DFT results

We ran HSE06-D3//r2SCAN+rVV10 on AlMe3 adsorbed on aminated monoclinic HfO2(001), with 3.8 bridging NH2 and 3.8 bridging OH per nm² (coverage 0.95 per nm², intact) (remark: not checked against measurements; the surface is metastable, as it has a lower form) and found that its adsorption energy with respect to half a free trimethylaluminum dimer is -1.21 eV.

When one HF molecule on free-standing monolayer 1H-WSe2 with two Se vacancies, one in each face and as close as they can be is calculated with rev-vdW-DF2 on r2SCAN+rVV10 geometries (remark: r2SCAN+rVV10 missed its lab check on the few such cases measured; the molecule can also react with the sheet), the E_ad at the equilibrium physisorption distance (negative means bound) is -0.310 eV.